Computed values

formula, symmetry, system, method, remark, largest spin moment on one atom [μB]
MnSb4Se7, "C2/m, No. 12", -, r²SCAN, not the ground state, 4.502
BaFeNiO8P2, "R3, No. 146", -, HSE, -, 3.681
CoS6Ti3, "R-3, No. 148", "neutral titanium vacancy (V_{Ti}) (site 1 of 2), 30-atom cell", HSE, -, 2.084
RbCoBiCl6, P312, "(11-20) surface, 6.7 Å film", r²SCAN, doubtful: the result may have an error that comes from the set-up or the analysis, 2.543